| Formula | Symmetry | Case | Theory | Result |
|---|---|---|---|---|
| Sr2SCl2 | R-3m | - | LDA | mean atomic volume 27.0 A^3/atom |
| In₄As₂PSb | I4̄ | - | PET-OMAD-S+D3(BJ) (machine-learned potential) | lowest optical phonon frequency at Γ (imaginary shown as negative) 44.95 1/cm |
| YK₂O₆Cl | Fm3̄m | - | PBEsol | enthalpy of formation -1.19 eV per atom |
| SrHOI | P6₃mc | - | r2SCAN+D3(BJ) | lowest optical phonon frequency at Γ (imaginary shown as negative) 30.79 1/cm; mean clamped-ion dielectric constant 3.290; mean long-wavelength refractive index 1.814; birefringence Δn (n_e − n_o) -0.006 |
| Ga₂AgAsSe₂ | I4̄m2 | - | PET-MAD-S 1.6 (machine-learned potential) | mean atomic volume 24.3 A^3/atom |
| VLiRbKTe₄ | I4̄ | - | r²SCAN | mean atomic volume 38.0 A^3/atom |
| Tl₂MgSiS₄ | I4̄2m | - | PET-OMat-S (machine-learned potential) | mean atomic volume 24.9 A^3/atom |
| Al₂RbKSe₄ | Pm | keeping the KRbAl₂S₄ lattice | GW (G₀W₀@HSE06) | calculated minimum direct band gap 4.987 eV |